Q: What does PBEsol ΔSCF on r2SCAN+rVV10 geometries give for an I atom (in H2ISi; bonded to Si) of the adsorbed product of the step Si-H* + SiH2I2 → Si-SiH2I* + HI on (2×1)-reconstructed Si(100) surface with each dimer atom capped by one H (0.85 nm⁻² coverage) (remark: its lab check passed, but had no case like this; the product may have lower forms)?
A: The I 3d5/2 core-electron binding energy (CEBE) from the adsorbate-free substrate's vacuum level on a scale anchored to one measured line is 624.78 eV.

Task: estimate the r2SCAN ΔSCF on r2SCAN+rVV10 geometries result for an I atom (in H2ISi; bonded to Si; accepting an H bond from O) of the adsorbed product of the step O-H* + SiH2I2 → O-SiH2I* + HI on α-Al2O3 (0001) (hydroxylated, bridging OH: 15.3 nm⁻²) (0.73 nm⁻² coverage) (remark: its lab check passed, but had no case like this; the product may have lower forms).
Answer: I 3d5/2 core-electron binding energy (CEBE) from the adsorbate-free substrate's vacuum level on a scale anchored to one measured line 624.29 eV